First-principles data

Bi₃AsSe₆ (space group Cm) | MACE-MPA-0+D3(BJ) (machine-learned potential) (remark: without LO-TO splitting) | ω_max(Γ): 209 cm^-1